Al<sub>2</sub>Ba<sub>3</sub>Si<sub>3</sub> [P-62m, #189], temperature: 800 by PET-MAD, by classical dynamics -> mean linear thermal expansion from 300 K to 800 K in dynamics under a universal potential 13.9 10⁻⁶/K